Calculated properties

Calculations on B2 C2 Li1 Na1 (P-6m2, No. 187) (ε_[0001] = +3%, uniaxial) with PBEsol yield a volume of 8.7 Å³/atom. Calculations on Nb2AuC (P63/mmc) (+1% biaxial strain in the (11-20) plane) with PBEsol yield a volume of 14.8 Å³/atom. With r2SCAN, we obtain for Al2 Fe2 Pd1 Rh1 Ti2 (P-4m2, No. 115) (remark: doubtful) a volume of 13.4 Å³/atom. With PBEsol, we obtain for C1 Ga2 Ti6 (Fm-3m, No. 225) a volume of 14.8 Å³/atom. With HSE06+D3(BJ), we obtain for OsO2F4 (P61) a volume of 14.4 Å³/atom. Calculations on Mg3 Se2 Te1 (Immm, No. 71) with TPSS yield a volume of 22.7 Å³/atom. Calculations on S6 Se1 Te1 Zr4 (P3m1, No. 156) with rev-vdW-DF2 yield a volume of 23.6 Å³/atom. With PBEsol, we obtain for Al2 Cr1 (Pnma, No. 62) (spin-paired calculation) a volume of 13.5 Å³/atom. With PBEsol, we obtain for Mg1 Ni2 O4 (I4₁/a, No. 88) (spin-paired calculation) a volume of 9.8 Å³/atom. With r2SCAN, we obtain for Cd1 Se4 V2 (C2/m, No. 12) a volume of 20.1 Å³/atom. With r2SCAN, we obtain for Ni3 Pd3 Pt2 (R3m, No. 160) (at a pressure of 4 GPa) a volume of 13.5 Å³/atom. With r2SCAN, we obtain for Ga1 Ni6 Ta1 (P4/mmm, No. 123) a volume of 11.5 Å³/atom.